## orthorhombic ordered Ba0.5Sr0.5ZrO3 (Pmma, no. 51), Pmma-type order, 67% pairs of dissimilar atoms
LAK results
me*: 0.60 mₑ

## rhombohedral AgF2H (R-3m, no. 166), +1% (0001) biaxial strain
PBEsol results
me*: 0.55 mₑ

## Ca2AuO2I (R-3m)
PBEsol results
me*: 0.54 mₑ

## La3Ga5SnO14 (P321), -2% biaxial strain in the (0001) plane
PBEsol results
me*: 0.40 mₑ

## monoclinic InSeBr (P2_1/m, no. 11)
LDA results
me*: 0.17 mₑ

## C5H11NO2 (P21/c), at 6 GPa
r²SCAN+D3(BJ) results
remark: doubtful: two programs disagree under rVV10
me*: 3.76 mₑ

## trigonal Al6Se5S (P3m1, no. 156), +3% biaxial strain parallel to (0001), zero out-of-plane strain
rev-vdW-DF2 results
me*: 0.46 mₑ

## RbCuF6 (R-3m), on the lattice of RbAgF6
optB88-vdW results
remark: doubtful: the gap is so narrow that the bands may be inverted
me*: 3.25 mₑ

## Föppl-structure LiO, under uniaxial strain of +0.75% in the [1-100] direction
PBEsol results
me*: 0.90 mₑ

## tetragonal AlAgSiTe4 (I-4, no. 82)
HSE06 results
me*: 0.47 mₑ

## hexagonal Al2BaO4 (P6_322, no. 182), +1.2% (0001) biaxial strain
HSE06 results
me*: 0.44 mₑ

## triclinic C20H16Br2 (P-1, no. 2), -0.8% (001) biaxial strain
r²SCAN+rVV10 results
me*: 1.45 mₑ

## monoclinic ZrS3 (P2_1/m, no. 11), shear strain of +6.75% between the [001] and [010] directions
rev-vdW-DF2 results
me*: 0.73 mₑ

## cubic Ga6Ca4O12S (I-43m, no. 217)
r2SCAN results
me*: 0.42 mₑ

## monoclinic Ag3K2CsC6 (C2/m, no. 12)
r2SCAN results
remark: doubtful
me*: 0.52 mₑ

## zinc-blende InP (F-43m), +2.25% shear strain between [001] and [110]
PBEsol results
me*: 0.05 mₑ
experiment: unstrained InP (cubic, F-43m): electron mass = 0.08 m_e

## cubic Sr2NH (Fd-3m, no. 227)
PBEsol results
me*: 0.62 mₑ

## Sr3SnH2 (Cmcm)
r²SCAN+rVV10 results
me*: 0.24 mₑ

## Li2ZnSiSe2Te2 (C2)
PBEsol results
remark: doubtful
me*: 0.27 mₑ

## Sr2Y2O5 (P4/mmm)
MS2 results
me*: 0.38 mₑ

## orthorhombic Hf2N2Se (Immm, no. 71)
r2SCAN results
remark: doubtful
me*: 0.45 mₑ

## BaSr2CaS4 (Cmmm), -1% biaxial strain in the (001) plane
r2SCAN results
remark: doubtful
me*: 0.43 mₑ

## Na2CaBr4 (I4/mmm)
HSE06 results
me*: 0.41 mₑ

## monoclinic GeTiO4 (C2, no. 5), lattice parameters set to GeSiO4 values
LDA results
me*: 1.70 mₑ